DFT results

formula; symmetry; functional; net magnetic moment μ [μB/atom]
ZnCN2; P3121; r2SCAN; 0.00
AgTeI; P41; r2SCAN+rVV10; 0.00
Sc₂CS; P6₃/mmc, no. 194; r2SCAN; 0.00
Sc₃N₂S; P6₃/mmc, no. 194; r2SCAN; 0.00
TlSrPS₄; Pnma, no. 62; r2SCAN+rVV10; 0.00
CsCuF₄; C2/c, no. 15; r2SCAN+rVV10; 0.00
YbGa; Pm3̄m, no. 221; r2SCAN; 0.00
LiBaSn₃; I4mm, no. 107; r2SCAN; 0.00